Simulation summary

polar orthorhombic (Pca21) Hf0.5Zr0.5O2 with Sr on 6.25% of the cation sites and compensating vacancies on 3.12% of the O sites, (111) film at 0% biaxial strain, one quasi-random Hf15Zr15Sr2O62 cell by r2SCAN+rVV10 => Z*(Sr), mean 2.64 e, Z*(Hf), mean 5.19 e, Z*(Zr), mean 5.26 e, Z*(O), mean -2.61 e